Calculated properties

rev-vdW-DF2 predicts that the dissociation of adsorbed CH3C(CH2)O into adsorbed CH3C(CH)O and H on Ru(0001) (remark: not checked against measurements) has a reaction energy relative to isolated adsorbed species, without coadsorbate interactions of -0.35 eV.

optB88-vdW//rev-vdW-DF2 predicts that Mo–acac bond cleavage in Mo(acac)2 adsorbed on Mo(321) yielding surface-bound Mo(acac) and acac fragments (acac: acetylacetonate) (remark: this method puts whole depositions too far uphill) has a reaction energy relative to isolated adsorbed species, without coadsorbate interactions of -0.74 eV.